HfCd2 (P63/mmc) by LAK → mean density of states in a window of roughly ±0.4 eV centred on E_F 0.847 states/eV per atom